Formula; Case; Theory; Remark; E_B(O 1s) (E_F = 0, calibrated to one experimental line) [eV]
O(2×1)/Mo(110) with threefold-hollow adsorption at θ_O = 0.5; "surface O atom (bonded to 3 Mo, and to Si of the adsorbate; 0.3 Å above the adsorbate-free surface's top heavy atom) beside reacted SiH3(NiPr2) (split into C6H16NSi (on O) and H (on Mo)), 0.89 nm⁻² coverage"; PBEsol ΔSCF on r2SCAN+rVV10 geometries; "its lab check passed, but had no case like this; other products may be lower"; 531.62
adsorbate-free Al(111); O atom (bonded to 2 O, and to Al of the surface) of intact adsorbed O3, 0.91 nm⁻² coverage; RPBE ΔSCF on r2SCAN+rVV10 geometries; "its lab check passed, but had no case like this; at best metastable, as a reacted form is lower"; 533.35